[PBE] KAg3Se2 (No. 12), (100) surface, 7.5 Å film: electron affinity = 3.62 eV
[PBE] silver gallate (No. 156), (11-20) surface, 4.6 Å film: electron affinity = 4.80 eV